Computed values

crystal & system & method & remark & result \\
\hline
scission of the Si-N bond of SiF$_{3}$-NHSiF$_{3}$ (a Si3N4 model cluster) by OH⁻ in aqueous solution & 3 further explicit waters, etchant at 1 mol/L, associative path & ωB97M-V/SMD//B3LYP-D4 & this method missed its lab check & relative electronic energy of the pre-reactive complex (separated reactants set to zero) -110.3 kJ mol⁻¹; electronic energy of the first saddle point (Si–O bond making with 2 H transfers) relative to the separated-reactant asymptote -65.2 kJ mol⁻¹; electronic energy of INT1 (adduct) relative to the isolated reactants -184.2 kJ mol⁻¹; electronic energy of transition state 2, where the silicon–oxygen bond forms, relative to infinitely separated reactants -147.1 kJ mol⁻¹; relative electronic energy of the second intermediate (adduct, separated reactants set to zero) -151.9 kJ mol⁻¹; relative electronic energy of the third saddle point, Si-N bond breaking and 2 H transfers, referenced to the infinitely separated reactants -103.4 kJ mol⁻¹ \\
a-HfO$_{2}$ with OH coverage of 6.7 nm⁻² & Se atom (bonded to 2 H, and to Hf of the surface) of intact adsorbed H2Se, coverage 0.84 per nm² & PBEsol ΔSCF on r2SCAN+rVV10 geometries & its lab check passed, but had no case like this; one small patch, and a learned potential made the glass; its calibration, in a metal, may not carry over & Se 3d5/2 core-level binding energy (CLBE, from the surface's pre-adsorption vacuum level, aligned to one measured peak) 60.63 eV \\
Y,Ta-codoped polar orthorhombic Hf$_{0.5}$Zr$_{0.5}$O$_{2}$ (Pca2₁) with 6.25% Y and 6.25% Ta on the cation sites & (001) film at +2% biaxial strain, one quasi-random Hf14Zr14Y2Ta2O64 cell, uniform polarization reversal with oxygen crossing the cation planes, through Pbcm & HSE06 on r2SCAN+rVV10 geometries & not checked against measurements & polarization switching barrier 192.1 meV per formula unit \\
a single Cr adatom on Hf(0001) & - & transition-state theory on RPBE with PBEsol's prefactor & the same calculation in r2SCAN+rVV10 missed its lab check on barriers; the search for paths was incomplete; the slab's magnetism may be an artefact; only a scale, as the barrier is under 3 kT & jump rate per path along the easiest diffusion direction at 25 °C 1.9e+11 s⁻¹; jump rate per path along the easiest diffusion direction at 100 °C 3e+11 s⁻¹; jump rate per path along the easiest diffusion direction at 250 °C 5.1e+11 s⁻¹; jump rate per path along the easiest diffusion direction at 400 °C 6.7e+11 s⁻¹ \\
SiH2I adsorbed on Co/Si-terminated CoSi(100) precovered with 0.6 iPr-dad per nm² & 1.56 nm² cell, iPr-dad: 1,4-diisopropyl-1,4-diazabutadiene & rev-vdW-DF2 & this method missed its lab check on clean surfaces; the clean surface's cell may differ in width & weakening of adsorption relative to the clean surface (positive if weaker) -0.14 eV \\
reaction TiCpCl3* + Si* → TiCpCl2* + SiCl* on Si/Ti-terminated C54-TiSi2(131) (axes a < b < c) & - & RPBE//rev-vdW-DF2 & the barrier may be too low, as DFT didn't follow the whole path & energy barrier measured from the isolated adsorbed reactants 0.57 eV \\
amorphous In-Ga-Zn-O (In:Ga:Zn = 2:1:3) & O atom (bonded to 2 In and 1 Ga; 2.26 Å from the defect) at an O vacancy (charge +2; the missing O was bonded to 1 In, 1 Ga and 2 Zn; nearest metals Zn at 2.1 Å, Zn at 2.3 Å, In at 2.4 Å, Ga at 2.4 Å and Zn at 3.3 Å) & LAK on r2SCAN geometries & such values missed their lab check; a learned potential made the glass & C_Q (e²qQ/h) of ¹⁷O 3.55 MHz \\
complex of PtH$_{3}$F$_{3}$ with BH$_{2}$F formed when PtH$_{2}$F$_{4}$ and BH$_{3}$ exchange ligands in the gas phase & singlet & PW6B95-D3(BJ)//ωB97X-D3(BJ) & not checked against measurements; strong spin-orbit coupling is left out & relative enthalpy at 298 K (vs. separated reactants) -250.2 kJ mol⁻¹ \\
glassy InGaZnO$_{4}$ & reaction In-O + NH3 → In-NH2 + H-O of one molecule with one In-O bond, at one 2.19 Å bond picked as typical, with the attacked In bonded to 6 O, and the leaving O to 4 In at angles of 108°, 112° and 139° to the bond, at the transition state & r2SCAN+rVV10 & a learned potential made the glass; the attacked bond doesn't fully break & imaginary frequency ω$_{i}$ of the unstable mode in an otherwise rigid glass 274 cm^-1; In–O distance (attacked atom to leaving atom) 2.68 Å; distance of the molecule's nitrogen atom from the attacked indium atom 2.17 Å; r(N_mol···H_transferred) 1.33 Å; interatomic distance between the departing O and the migrating H 1.10 Å \\
aqueous-phase [Pd(C$_{2}$H$_{3}$O$_{2}$)(OH)(H$_{2}$O)$_{2}$] & square planar, singlet, ligand bound by 1 carboxyl O; ligand, in any protonation state: acetate & B3LYP-D4/C-PCM with no outer waters & - & oxygen–hydrogen bond length for the most positive hydrogen 0.973 Å; zero-point energy 300.3 kJ mol⁻¹; Pd coordination number 4 \\
amorphous In-Ga-Zn-O (In:Ga:Zn = 1:3:6) & O atom (bonded to 1 Ga and 2 Zn; 2.99 Å from the defect) at an O vacancy (charge 0; the missing O was bonded to 1 Ga and 3 Zn; nearest metals Ga at 1.6 Å, Zn at 1.6 Å, Zn at 2.1 Å, Zn at 2.4 Å and Ga at 3.4 Å) & LAK on r2SCAN geometries & such values missed their lab check; a learned potential made the glass & C_Q (e²qQ/h) of ¹⁷O 4.54 MHz \\
non-crystalline In$_{2}$O$_{3}$ & O atom (neighbours In at 2.09 Å (which has 6 O), In at 2.12 Å (6 O), In at 2.16 Å (6 O), In at 2.26 Å (6 O)), defect-free, quenched sample 6, 1 eV broadening, energy scale calibrated to ZnO's measured peak & r2SCAN with a full core hole & not checked against measurements; a learned potential made the glass & peak absorption cross section at the oxygen K edge (1st peak out of 2) 1.04 Mb; absolute height of the 2nd of 2 peaks in the oxygen K-edge absorption spectrum 0.89 Mb \\